Calculated properties

| compound | space group | method | net spin moment [μB per atom] | expt. |
|---|---|---|---|---|
| GeV2S4 | Pm | r2SCAN+rVV10 | 0.57 | - |
| MnP (manganese phosphide) | P63/mmc | DFT-r2SCAN | 0.00 | MnP (Pnma): saturation moment per atom = 0.6 μB (low-temperature saturation value) |
| SrMgFe2 | I4/mmm | DFT-r2SCAN | 1.45 | - |
| IrSe2 (iridium diselenide) | Pnnm | r2SCAN+rVV10 | 0.00 | - |
| Na2RhSnO6 | P21/c | DFT-r2SCAN | 0.00 | - |
| BaGeSi | Pnma | DFT-r2SCAN | 0.00 | - |
| Hf3Te5 | C2/c | r2SCAN+rVV10 | 0.00 | - |
| SnSe (tin monoselenide) | P213 | vdW-DF3-opt2 | 0.00 | - |